First-principles data

Calculations on Ca<sub>2</sub>BiNbO<sub>6</sub> [C2/m] with DFT (r2SCAN) yield a mean distance from the Ca site to its 5 nearest neighbours of 2.389 Å.